Calculated properties

rock-salt CdTe (#225) by PW91 => N(E) within ~0.2 eV of EF 0.449 states/eV per atom, avg. Fermi velocity vF 5.295 10⁵ m/s
ordered WS0.25Se1.75 (#156) by PBE+D3(BJ) => E_f -0.60 eV atom⁻¹
ordered Ga0.5Al0.5As (#216) by MACE-MPA-0 (machine-learned potential) => average volume per atom 23.5 Å3/atom
LuMg (#221) by DFT-LDA => lattice parameter a 3.615 angstrom, mass per unit volume 7.002 g/cm^3, mean distance to the closest neighbouring atom 3.131 angstrom [experiment: a = 3.727 Å (CsCl type, 298 K)]
Si2TaTi (#187), uniaxial ε_[001] = +2.4%, ε⊥ = 0 by LDA (VWN) => N(E) within ~0.2 eV of EF 0.480 states/eV per atom, avg. Fermi velocity vF 5.861 10⁵ m/s
Hf5Si3 (P63/mcm) by MACE-MPA-0 (machine-learned potential) => E_f -0.74 eV atom⁻¹ [experiment: formation enthalpy = -559 kJ/mol (298 K)]
O6TiWZn (#8), under uniaxial strain of -1% in the [100] direction by DFT-LDA (remark: doubtful) => me* 1.49 m_0
BrNa (#194), initially wurtzite by r2SCAN meta-GGA => total energy with respect to the CsCl structure type -107.2 meV/atom
AlGaO3 (#8), +1% equibiaxial strain in (100) by DFT (PBEsol) => lattice parameter a 11.95 angstrom, unit-cell parameter b 3.013 angstrom, unit cell dimension c 5.780 angstrom, mass per unit volume 4.767 g/cm^3, mean distance to the closest neighbouring atom 1.832 angstrom, shortest bond length from Ga to its first coordination sphere 1.827 angstrom
TaGeSi (Fdd2) by r2SCAN meta-GGA => longest center-to-vertex distance in the Si coordination polyhedron 3.313 angstrom
Hg2STe (P3m1), -1% uniaxial strain along [0001] by Stillinger-Weber (force field) => average volume per atom 28.9 Å3/atom
O4SnW (#123), +2.4% equibiaxial strain in (110) by DFT (PBE) => strain perpendicular to the (110) plane -0.729 %